First-principles data

HSE06 gives O-deficient site (V_O) with added H close to the a-HfO2/a-In2O3 interface (5.4 Å into the amorphous HfO2 from interface 1) (remark: one site in one model; a nearby site is lower; a lower state of another sort isn't counted; a lower structure may be missing; the passivant doesn't stay bonded at the defect; binding against interstitial H probably comes from the glass's unlike sites, not an attraction; includes a wider rearrangement of the stack; not checked against measurements) a binding energy (positive if bound) relative to interstitial H 5.4 Å into the amorphous HfO2, Fermi level at mid-gap of amorphous In2O3 of 1.69 eV.